First-principles data

PBEsol ΔSCF on HSE06 geometries predicts that an O atom (bonded to 1 H at 0.97 Å, 1 Al at 1.94 Å and 1 Ga at 1.95 Å; bonded to the added H; 0.8 Å into the amorphous InGaZnO4 from the interface) at a Ga vacancy with added 2 H (charge +1; 2.0 Å into the amorphous InGaZnO4 from the interface) in a stack of amorphous Al$_{2}$O$_{3}$ film on amorphous InGaZnO$_{4}$ (remark: atoms' shifts narrowly missed their lab check; one small model of the interface; includes a wider rearrangement of the stack; a lower structure may be missing) has a defect-induced shift in the O 1s binding energy of the same atom of 1.52 eV, an O 1s initial-state shift referenced to the same atom without the defect of 0.81 eV and a contribution of final-state screening to the oxygen 1s XPS shift compared with the same atom without the defect of 0.71 eV. HSE06 ΔSCF on r²SCAN geometries predicts that an O atom (neighbours Ga at 1.79 Å (which has 4 O), Ga at 1.87 Å (5 O), Zn at 1.91 Å (4 O)) in a-InGaZnO$_{4}$ at a low density of 5.24 g/cm³ (non-defective cell, melt-quench realization 3) (remark: not checked against measurements; a learned potential made the glass) has a core-electron binding energy shift ΔCEBE of O 1s from the O mean in the defect-free film of -0.28 eV. r²SCAN ΔSCF gives an O atom (neighbours Zn at 1.96 Å (which has 4 O), Zn at 2.03 Å (4 O), In at 2.05 Å (5 O), In at 2.42 Å (3 O); 3.21 Å from the defect) at an O vacancy holding one H (charge -1; as H on metal; the missing O was bonded to 1 In and 3 Zn; nearest metals Zn at 1.8 Å, Zn at 2.1 Å, In at 2.2 Å, Zn at 2.4 Å and Zn at 3.3 Å) in a-In-Zn-O (cation ratio In:Zn = 1:1) (remark: not checked against measurements; a learned potential made the glass; it may ionize in a larger cell; metals trap two of the electrons, and in HSE06 such forms are almost never as stable as charge +1; without the cell's charged background, about 0.2 eV higher per unit of positive charge) a core-electron binding energy shift ΔCEBE of O 1s from the O mean in the defect-free film of 0.16 eV. r²SCAN ΔSCF predicts that an O atom (neighbours Zn at 1.99 Å (which has 4 O), Zn at 2.02 Å (5 O), Zn at 2.06 Å (4 O), In at 2.22 Å (6 O)) in amorphous 2:1:1 indium-gallium-zinc oxide (non-defective cell, melt-quench realization 6) (remark: not checked against measurements; a learned potential made the glass) has a core-electron binding energy shift ΔCEBE of O 1s from the O mean in the defect-free film of -0.03 eV. HSE06 ΔSCF on r²SCAN geometries predicts that an O atom (neighbours Ga at 1.86 Å (which has 4 O), In at 2.18 Å (6 O), In at 2.18 Å (6 O)) in amorphous 4:2:3 indium-gallium-zinc oxide (non-defective cell, melt-quench realization 5) (remark: not checked against measurements; a learned potential made the glass) has a core-electron binding energy shift ΔCEBE of O 1s from the O mean in the defect-free film of 0.25 eV. r²SCAN ΔSCF on r²SCAN+rVV10 geometries gives an O atom (in ClMoO2; bonded to Mo, and to La of the surface; one of 2 alike) of the adsorbed product of the step MoO2Cl2 → MoO2Cl* + Cl* on bare hexagonal La2O3(0001) (coverage 0.83 per nm²) (remark: its lab check passed, but had no case like this; the substrate's O line converged slowly; the product may have lower forms; a little less sure, as it converged slowly) a ΔBE(O 1s) vs. the substrate peak of 1.18 eV and a final-state contribution to the O 1s core-level shift relative to the substrate peak of 0.16 eV. LAK ΔSCF on r²SCAN geometries predicts that an O atom (neighbours Zn at 1.88 Å (which has 3 O), Zn at 1.93 Å (5 O), Zn at 1.94 Å (4 O); 3.32 Å from the defect) at an O vacancy (charge 0; the missing O was bonded to 2 In and 2 Zn; nearest metals Zn at 1.7 Å, In at 2.0 Å, In at 2.1 Å, Zn at 2.4 Å and In at 3.2 Å) in amorphous In-Ga-Zn oxide (In:Ga:Zn = 1:1:2) (remark: not checked against measurements; a learned potential made the glass) has a core-electron binding energy shift ΔCEBE of O 1s from the O mean in the defect-free film of -1.17 eV. r²SCAN ΔSCF gives an O atom (bonded to 2 W at 2.07 to 2.54 Å and 2 Zr at 2.09 to 2.18 Å; 1.7 Å into the orthorhombic Hf0.5Zr0.5O2 from the electrode's outer plane that the polarization points towards) in a stack of orthorhombic-phase Hf$_{0.5}$Zr$_{0.5}$O$_{2}$ layer contacted on both sides by W(001), with oxygen added at 6.0 atoms nm⁻² (remark: atoms' shifts narrowly missed their lab check; one small model of the interface; the stack has a lower, rebuilt form; the shift's zero is unsure by a few tenths of an eV) an O 1s core-electron binding-energy shift ΔE$_{b}$ against the average of the orthorhombic Hf$_{0.5}$Zr$_{0.5}$O$_{2}$ region 3–5.5 Å from the metal of -0.04 eV. HSE06 ΔSCF on r²SCAN+rVV10 geometries predicts that an O atom (in C10H14IrO4; bonded to C; accepting 2 H bonds from O) of the adsorbed product of the step O-H* + Ir(acac)3 → O-Ir(acac)2* + Hacac on hydroxylated α-Al2O3(0001), with 15.3 bridging OH per nm² (coverage 0.73 per nm²) (remark: not checked against measurements; the product may have lower forms) has a core-level O 1s binding-energy shift (relative to O bonded to C and Ir in gaseous Ir(acac)3) of -2.08 eV. PBEsol ΔSCF on HSE06 geometries predicts that an O atom (bonded to 4 Hf at 2.12 to 2.63 Å; 2.6 Å from the defect's centre; 2.6 Å into the monoclinic HfO2 from the interface) at an O vacancy (charge -1; spin moment 1 μB; 1.5 Å into the monoclinic HfO2 from the interface) in a stack of amorphous SiO$_{2}$ with a monoclinic HfO$_{2}$(001) overlayer (remark: atoms' shifts narrowly missed their lab check; one small model of the interface; the mean of any spin-split line) has a defect-induced shift in the O 1s binding energy of the same atom of -0.30 eV. r²SCAN ΔSCF predicts that the complex formed by an oxygen substitutional on nitrogen and an aluminum substitutional on silicon in β-silicon nitride (charge 0, on the N site with 3 Si at 1.73 Å, atom: O with 2 Si at 1.74 Å and 1 Al at 1.89 Å, part of the defect) (remark: such values missed their lab check) has an O 1s binding energy minus that of oxygen substituting for nitrogen in charge state +1 of -0.95 eV, an O 1s initial-state CLS vs. O_N (q = +1) of -1.15 eV and a core-hole screening contribution to the O 1s binding-energy shift with respect to substitutional O_N with charge +1 of 0.20 eV. LAK ΔSCF on r²SCAN geometries predicts that a random atom in amorphous In-Ga-Zn oxide (In:Ga:Zn = 10:1:1) (defect-free) (remark: not checked against measurements; a learned potential made the glass) has a mean O 1s core-level binding-energy shift over 32 sites (relative to the O mean in the defect-free film) of -0.02 eV, an O 1s chemical shift with respect to the average O 1s binding energy in the defect-free film, lowest of 32 sites of -0.66 eV, a highest of 32 site-resolved oxygen 1s binding-energy shifts, with the oxygen mean in the defect-free film taken as zero of 0.62 eV, a site-to-site variation (1σ) in the O 1s core-level shift across 32 sites of 0.33 eV, a chemical shift of the O 1s binding energy with respect to its average in the defect-free film, averaged over the 3 O atoms bound to 2 In and 1 Ga of 0.27 eV and an average O 1s binding energy shift of the 9 O atoms coordinated by 3 In, with respect to the O average in the defect-free film of -0.27 eV. LAK ΔSCF on r²SCAN geometries gives an O atom (neighbours Ga at 1.86 Å (which has 4 O), Zn at 2.11 Å (4 O), Zn at 2.13 Å (4 O), In at 2.19 Å (5 O); 2.4 Å from the defect) at an O vacancy holding one H (charge +1; as H on metal; the missing O was bonded to 2 In, 1 Ga and 1 Zn; nearest metals In at 2.1 Å, In at 2.3 Å, Ga at 2.3 Å, Zn at 3.0 Å and Zn at 3.4 Å) in amorphous 2:1:3 indium-gallium-zinc oxide (remark: not checked against measurements; a learned potential made the glass; without the cell's charged background, about 0.2 eV higher per unit of positive charge) a core-electron binding energy shift ΔCEBE of O 1s from the O mean in the defect-free film of 0.46 eV. r²SCAN ΔSCF predicts that an O atom (neighbours Ga at 1.81 Å (which has 4 O), Ga at 1.86 Å (5 O), Ga at 2.29 Å (4 O); 2.44 Å from the defect) at interstitial H (charge -1; as H on metal; nearest metals Zn at 1.7 Å, Ga at 1.7 Å, Zn at 3.1 Å, Ga at 3.2 Å and Zn at 3.2 Å) in a-Ga-Zn-O (cation ratio Ga:Zn = 5:1) (remark: not checked against measurements; a learned potential made the glass; usually not the lowest form at this charge; includes a lasting rearrangement of the glass; without the cell's charged background, about 0.2 eV higher per unit of positive charge) has a core-electron binding energy shift ΔCEBE of O 1s from the O mean in the defect-free film of -0.55 eV. PBEsol ΔSCF on HSE06 geometries predicts that an O atom (bonded to 2 Si at 1.63 Å with an angle of 128°; 3.2 Å from the defect's centre; 2.1 Å into the amorphous SiO2 from the interface) at an O dangling bond (backed by one Si) with Cl in place of the O (charge 0; 4.0 Å into the amorphous SiO2 from the interface) in a stack of SiO2 on Si(001) (remark: atoms' shifts narrowly missed their lab check; one small model of the interface) has a defect-induced shift in the O 1s binding energy of the same atom of -0.29 eV, an O 1s initial-state shift referenced to the same atom without the defect of -0.34 eV and a contribution of final-state screening to the oxygen 1s XPS shift compared with the same atom without the defect of 0.05 eV. r²SCAN ΔSCF on HSE06 geometries gives an O atom (bonded to 1 Al at 1.77 Å and 2 Hf at 2.05 to 2.57 Å; 1.6 Å from the defect's centre; 0.5 Å into the amorphous HfO2 from the interface) at an O vacancy (charge +2; 1.0 Å into the amorphous Al2O3 from the interface) in a stack of amorphous HfO$_{2}$ film on amorphous Al$_{2}$O$_{3}$ (remark: atoms' shifts narrowly missed their lab check; one small model of the interface; includes a wider rearrangement of the stack) a ΔE$_{B}$(O 1s) referenced to the average line position inside the a-HfO$_{2}$ layer without the defect of 0.59 eV. r²SCAN ΔSCF predicts that an O atom (neighbours Zn at 1.96 Å (which has 4 O), In at 2.04 Å (6 O), In at 2.23 Å (5 O); 2.63 Å from the defect) at interstitial H (charge -1; as H on metal; nearest metals In at 1.8 Å, In at 2.1 Å, Ga at 3.3 Å, Zn at 3.4 Å and In at 3.6 Å) in amorphous 2:2:1 indium-gallium-zinc oxide (remark: not checked against measurements; a learned potential made the glass; usually not the lowest form at this charge; without the cell's charged background, about 0.2 eV higher per unit of positive charge) has a core-electron binding energy shift ΔCEBE of O 1s from the O mean in the defect-free film of -0.94 eV. HSE06 ΔSCF predicts that an O atom (bonded to 2 Al at 1.69 to 1.71 Å with an angle of 157°; 1.9 Å into the amorphous Al2O3 from the interface) in a stack of Al2O3 on Ga-terminated GaAs(001) (remark: atoms' shifts narrowly missed their lab check; one small model of the interface) has an E$_{B}$ − ⟨E$_{B}$⟩ for O 1s (average taken inside the amorphous Al$_{2}$O$_{3}$) of -2.16 eV. r²SCAN ΔSCF on r²SCAN+rVV10 geometries predicts that an O atom (in C9H9O3Ru; bonded to C; one of 3 alike) of the adsorbed product of the step Ru(dmbd)(CO)3 → C9H9O3Ru* + H* (Ru(dmbd)(CO)3 dissociates at a C-H bond of one of the diene's methyls; dmbd = 2,3-dimethylbutadiene) on bare Ru(0001) (coverage 0.99 per nm²) (remark: not checked against measurements; the product may have lower forms; a charge-transfer final state, so the main line may lie higher) has an O 1s CLS after adding the surface's pre-adsorption work function (ref. O bonded to C in Ru(dmbd)(CO)$_{3}$ gas) of -0.73 eV and a final-state (screening) part of the O 1s shift (relative to O bonded to C in gaseous Ru(dmbd)(CO)3, after adding the adsorbate-free surface's work function) of -1.93 eV. r²SCAN ΔSCF on HSE06 geometries gives an O atom (bonded to 2 In at 1.97 to 2.01 Å and 1 Zn at 1.98 Å; 3.7 Å from the defect's centre; 1.0 Å into the amorphous InGaZnO4 from the interface) at an O vacancy with added H (charge +2; spin moment 1 μB; 1.4 Å into the amorphous InGaZnO4 from the interface) in a stack of amorphous SiO$_{2}$ film on amorphous InGaZnO$_{4}$ (remark: atoms' shifts narrowly missed their lab check; one small model of the interface; the mean of any spin-split line; includes a wider rearrangement of the stack; atoms move off their sites; the passivant doesn't stay bonded at the defect) a defect-induced shift in the O 1s binding energy of the same atom of 0.33 eV. r²SCAN ΔSCF on HSE06 geometries gives an O atom (bonded to 2 Si at 1.61 to 1.67 Å with an angle of 122°; 1.9 Å into the amorphous SiO2 from the interface) in a stack of amorphous SiO2 on rutile SnO2(101) (remark: atoms' shifts narrowly missed their lab check; one small model of the interface; includes this model's interface dipole) a core-level O 1s binding-energy shift (relative to the mean line inside the rutile SnO2) of 0.25 eV. HSE06 ΔSCF predicts that an O atom (bonded to 1 H at 0.98 Å and 2 Al at 1.76 to 1.92 Å; bonded to the added H; 5.6 Å into the amorphous Al2O3 from the interface) at interstitial H (charge +1; 5.1 Å into the amorphous Al2O3 from the interface) in a stack of amorphous Al2O3 on amorphous SiO2 (remark: atoms' shifts narrowly missed their lab check; one small model of the interface; includes a wider rearrangement of the stack) has a defect-induced shift in the O 1s binding energy of the same atom of 2.47 eV. HSE06 ΔSCF predicts that an O atom (bonded to 3 Ga at 1.85 to 1.95 Å; 6.0 Å into the β-Ga2O3 from the interface) in a stack of amorphous SiO$_{2}$ on the (-201) surface of β-Ga$_{2}$O$_{3}$ (remark: atoms' shifts narrowly missed their lab check; one small model of the interface) has a ΔE$_{B}$(O 1s) relative to the average inside β-Ga$_{2}$O$_{3}$ of -0.26 eV. HSE06 ΔSCF on r²SCAN geometries gives an O atom (of a hydroxyl; neighbours Ga at 1.94 Å (which has 5 O), In at 2.18 Å (5 O); H at 0.965 Å; 0.96 Å from the defect) at interstitial H (charge -1; as a hydroxyl; nearest metals Ga at 2.4 Å, Ga at 2.7 Å, In at 2.7 Å, Ga at 2.9 Å and Ga at 3.6 Å) in a-In-Ga-O (cation ratio In:Ga = 1:5) (remark: a learned potential made the glass; metals trap two of the electrons, and in HSE06 such forms are almost never as stable as charge +1; includes a lasting rearrangement of the glass; without the cell's charged background, about 0.2 eV higher per unit of positive charge) a core-electron binding energy shift ΔCEBE of O 1s from the O mean in the defect-free film of 0.79 eV. r²SCAN ΔSCF on r²SCAN+rVV10 geometries gives an O atom (bonded to Ru) of intact adsorbed RuO4 on Ir(111)-(2×2)-O (θ = 1/4, fcc sites) (at a coverage of 0.98/nm²) (remark: not checked against measurements; a bond of the surface opens) a BE(O 1s) + Φ(adsorbate-free surface) − BE(O 1s, O bonded to Ru in RuO$_{4}$ gas) of -4.40 eV, an initial-state term of ΔE$_{B}$(O 1s) relative to O attached to Ru in RuO$_{4}$ gas, after adding the work function Φ of the adsorbate-free surface of -0.77 eV and a screening term in ΔE$_{B}$(O 1s) relative to Ru-bound O in RuO$_{4}$(g), with the adsorbate-free work function φ added to the Fermi-referenced E$_{B}$ of -3.63 eV. LAK ΔSCF on r²SCAN geometries gives an O atom (neighbours Zn at 1.98 Å (which has 4 O), Zn at 2.00 Å (4 O), In at 2.09 Å (5 O), Zn at 2.16 Å (5 O); 2.48 Å from the defect) at interstitial H (charge -1; as H on metal; nearest metals Zn at 1.5 Å, Zn at 1.9 Å, Zn at 2.3 Å, In at 2.7 Å and Zn at 3.3 Å) in amorphous 2:1:2 indium-gallium-zinc oxide (remark: not checked against measurements; a learned potential made the glass; usually not the lowest form at this charge; includes a lasting rearrangement of the glass; without the cell's charged background, about 0.2 eV higher per unit of positive charge) a core-electron binding energy shift ΔCEBE of O 1s from the O mean in the defect-free film of -0.71 eV. r²SCAN ΔSCF on r²SCAN+rVV10 geometries gives an O atom (in CO2; bonded to C) of reacted CO2 (inserted into a surface Si-Si bond) on Si(100)-(2×1) with every dimer capped by one OH and one H, the OH groups aligned on one side of the row (at a coverage of 0.85/nm²) (remark: not checked against measurements; other products may be lower; less sure, as electrons probably drifted into a level that the hole pulls down) an O 1s core-electron binding energy shift (ΔCEBE) relative to O bound to C in an isolated CO$_{2}$ molecule of -5.47 eV and a screening term in ΔE$_{B}$(O 1s) relative to C-bound O in CO$_{2}$(g) of -3.49 eV. HSE06 ΔSCF on r²SCAN geometries gives an O atom (neighbours Zn at 2.04 Å (which has 4 O), In at 2.11 Å (5 O), In at 2.19 Å (5 O), In at 2.33 Å (6 O)) in a-In-Zn-O (cation ratio In:Zn = 1:2) (non-defective cell, melt-quench realization 2) (remark: not checked against measurements; a learned potential made the glass) a core-electron binding energy shift ΔCEBE of O 1s from the O mean in the defect-free film of 0.02 eV. r²SCAN ΔSCF on HSE06 geometries predicts that an O atom (bonded to 3 Al at 1.77 to 2.04 Å and 1 Zr at 2.76 Å; 2.4 Å from the defect's centre; 1.6 Å into the amorphous Al2O3 from the interface) at an O vacancy (charge +2; 0.3 Å into the amorphous Al2O3 from the interface) in a stack of amorphous ZrO$_{2}$ film on amorphous Al$_{2}$O$_{3}$ (remark: atoms' shifts narrowly missed their lab check; one small model of the interface; includes a wider rearrangement of the stack; atoms move off their sites; the defect has rebonded away from its first site; includes this model's interface dipole; not converged with the cell's size) has a ΔE$_{B}$(O 1s) referenced to the average line position inside the a-ZrO$_{2}$ layer without the defect of 1.35 eV. HSE06 ΔSCF on r²SCAN geometries gives the complex formed by a missing oxygen atom and a carbon substitutional on oxygen in β-gallium oxide (C2/m) (charge -2, on the O site with 3 Ga at 1.84 to 1.94 Å and the O site with 4 Ga at 1.87 to 2.07 Å, atom: O with 4 Ga at 1.82 to 2.27 Å, 2.8 Å from the defect) (remark: such values missed their lab check) an O 1s XPS chemical shift vs. the equivalent site in the defect-free crystal of -1.39 eV and a ΔE$_{B}$(O 1s) relative to the perfect-crystal O site average of -1.28 eV. r²SCAN ΔSCF on r²SCAN+rVV10 geometries gives an O atom (bonded to N, and to Mo of the surface) of intact adsorbed N2O on p(2×1)-O/Mo(110) (0.5 ML, threefold hollow) (at a coverage of 0.89/nm²) (remark: not checked against measurements; at best metastable, as a reacted form is lower) a BE(O 1s) + Φ(adsorbate-free surface) − BE(O 1s, O bonded to N in N$_{2}$O gas) of -5.86 eV, an initial-state term of ΔE$_{B}$(O 1s) relative to O attached to N in N$_{2}$O gas, after adding the work function Φ of the adsorbate-free surface of -1.04 eV and a screening term in ΔE$_{B}$(O 1s) relative to N-bound O in N$_{2}$O(g), with the adsorbate-free work function φ added to the Fermi-referenced E$_{B}$ of -4.82 eV. r²SCAN ΔSCF predicts that a hafnium substitutional on yttrium in cubic yttrium oxide (Ia-3) (charge +1, on the Y site with 6 O at 2.25 to 2.33 Å, atom: O with 1 Hf at 2.09 Å and 3 Y at 2.32 to 2.39 Å, 2.1 Å from the defect) (remark: such values missed their lab check) has an O 1s BE shift vs. pristine crystal of 0.62 eV, an initial-state term of ΔE$_{B}$(O 1s) (defective minus perfect crystal) of 0.64 eV and a core-hole screening component of the oxygen 1s XPS chemical shift vs. the defect-free crystal of -0.02 eV.